Simulation summary

Task: estimate the DFT-r2SCAN result for orthorhombic La₂SbS₅Br [Pnma].
Answer: magnetic moment 0.00 μB/atom

Task: estimate the DFT-r2SCAN result for orthorhombic Fe₂ZnAl₅ [Pnnm] (no spin).
Answer: theoretical band gap 0.00 eV